DFT results

At the rSCAN level, the (112̄0) surface of tungsten dinitride (WN₂) [P6₃/mmc] (8.8 Å film) (remark: doubtful: it includes the strain energy of another functional's geometry) shows a surface energy σ of 3.67 J m⁻².
According to PET-OMAD-S (machine-learned potential), the (11-20) surface of Al2AsSb [R3m] (10.6 Å film) has a surface energy σ of 0.62 J m⁻².
At the PET-OMAD-S (machine-learned potential) level, the (11-20) surface of TiHfCN [R3m] (7.8 Å film) shows a surface energy σ of 3.31 J m⁻².
According to CHGNet 0.3.0 (machine-learned potential), half-Heusler zirconium nickel tin(110) [F4̄3m] (4.3 Å film) has a surface energy σ of 1.12 J m⁻².
At the DFT-LDA level, the (100) surface of hafnia (HfO₂) [P4₂/nmc] (9.0 Å film) (remark: doubtful: it includes the strain energy of another functional's geometry) shows a surface energy σ of 1.86 J m⁻².
At the PET-OMAD-S (machine-learned potential) level, hexagonal lanthana(0001) (12.1 Å film) shows a surface energy σ of 0.51 J m⁻².
At the SevenNet-0 (machine-learned potential) level, NiRuGeSi(001) [P2₁] (9.4 Å film) shows a surface energy σ of 1.07 J m⁻².
At the vdW-DF-cx level, wurtzite gallium(III) nitride(101̄0) (8.3 Å film) (remark: doubtful: it includes the strain energy of another functional's geometry) shows a surface energy σ of 1.98 J m⁻².
When InAs (F-43m) is measured, the surface energy is 0.43 J/m² (single crystal, (110) face, indentation). At the WC level, wurtzite indium(III) arsenide(101̄0) (3.7 Å film) (remark: doubtful: it includes the strain energy of another functional's geometry) shows a surface energy σ of 0.43 J m⁻².
According to GGA-PBE, the (110) surface of GeSiO4 [C2221] (5.1 Å film) has a surface energy σ of 0.54 J m⁻².
At the GGA-PBEsol level, NiPtW(010) [Imm2] (3.8 Å film) shows a surface energy σ of 3.21 J m⁻².
At the GGA-PBEsol level, YScN₂(110) [P4/mmm] (7.0 Å film) shows a surface energy σ of 1.09 J m⁻².
At the PET-OMat-S (machine-learned potential) level, PdCo(100) [Pmmn] (5.3 Å film) shows a surface energy σ of 1.77 J m⁻².
According to rigid-ion Morse (force field), the (100) surface of zirconium germanate (ZrGeO₄) [I4̄m2] (3.9 Å film) has a surface energy σ of 1.71 J m⁻².
According to GGA-PBE, Al₂Ti(010) [Cmmm] (6.1 Å film) has a surface energy σ of 1.57 J m⁻².
At the PET-MAD-S 1.6+D3(BJ) (machine-learned potential) level, Zn₃Hg₂MgO₆(100) [C2] (5.1 Å film) shows a surface energy σ of 0.85 J m⁻².
At the EAM (force field) level, C16 CuAl₂(100) (15.2 Å film) shows a surface energy σ of 1.31 J m⁻².
According to WC, Ta₃Hf₂C₅(010) [Immm] (9.0 Å film) (remark: doubtful: it includes the strain energy of another functional's geometry) has a surface energy σ of 1.82 J m⁻².
According to GGA-PBE, MnP-type nickel monosilicide(001) [Pnma] (8.4 Å film) has a surface energy σ of 1.88 J m⁻².
At the GGA-PBEsol level, the (110) surface of MnFe [P4/mmm] (5.1 Å film) (remark: doubtful) shows a surface energy σ of 3.98 J m⁻².
According to WC, PbZn(110) [Pm3̄m] (15.5 Å film) has a surface energy σ of 0.56 J m⁻².
At the GGA-PBEsol level, rhombohedral LN(112̄0) [R3c] (7.7 Å film) shows a surface energy σ of 1.22 J m⁻².
At the GGA-PBEsol level, Ru₂Co₃Ir(101̄0) [P3̄m1] (6.8 Å film) shows a surface energy σ of 2.89 J m⁻².
At the WC level, scheelite strontium tungstate(001) [I4₁/a] (5.9 Å film) (remark: doubtful: it includes the strain energy of another functional's geometry) shows a surface energy σ of 0.51 J m⁻².